First-principles data

crystal, symmetry, functional, result
Au5 Mg1 Zr4, "P4/mmm, No. 123", r2SCAN, resistivity times mean free path along worst axis 14.2 ×10⁻¹⁶ Ω m²; spin polarisation of current 3 %
HfAu9, C2/m, r2SCAN, resistivity times mean free path along worst axis 18.3 ×10⁻¹⁶ Ω m²
B2 Co1 Ni1 Y1, "I4̄m2, No. 119", r2SCAN, resistivity times mean free path along worst axis 13.5 ×10⁻¹⁶ Ω m²
B2 Rh7 Sr3, "R3̄m, No. 166", r2SCAN, resistivity times mean free path along worst axis 21.8 ×10⁻¹⁶ Ω m²
Ge1 Pt4 Sb3 Sr2, "P4̄m2, No. 115", r2SCAN, resistivity times mean free path along worst axis 31.1 ×10⁻¹⁶ Ω m²
Al5 Ba1 In1 Sr4, "P6̄m2, No. 187", r2SCAN, resistivity times mean free path along worst axis 31.7 ×10⁻¹⁶ Ω m²; spin polarisation of current 7 %
Ge1 Ni1 Zn1, "P4/nmm, No. 129", r2SCAN, resistivity times mean free path along worst axis 9.70 ×10⁻¹⁶ Ω m²
Au4 Pd1 Ti1, "C2/m, No. 12", r2SCAN, resistivity times mean free path along worst axis 22.9 ×10⁻¹⁶ Ω m²